Computed values

Task: estimate the LDA result for Ta2W2Ru in I4/mmm (remark: doubtful: it includes the strain energy of another functional's geometry).
Answer: formation energy per atom -0.19 eV atom⁻¹

Q: What does r2SCAN give for CsBC in P6_3/mmc?
A: The formation energy per atom is 0.73 eV atom⁻¹.